Crystal & Theory & Remark & log10(k$_{rev}$/s⁻¹) at 300 °C, per site at unit coverages \\
\hline
surface reaction Nb(CH$_3$O)* + H* → Nb* + CH$_3$OH* on the Si-terminated NbSi$_2$(10$\bar{1}$2) surface & harmonic transition-state theory on optB88-vdW//rev-vdW-DF2 & the same calculation in rev-vdW-DF2 missed its lab check on barriers; the surface itself rearranges; a much lower path may exist & 8.9 \\
the reaction Mo(NH2)Cl2* → Mo(NH2)Cl* + Cl* on Mo/N-terminated β-Mo2N(001) & harmonic transition-state theory on r2SCAN+rVV10//rev-vdW-DF2 & the same calculation in rev-vdW-DF2 missed its lab check on barriers; the program warned about an electronic state & 10.4 \\